First-principles data

* Na2IrF6 in P-31m, at 10 GPa: r²SCAN total magnetic moment per atom 0.11 μB/atom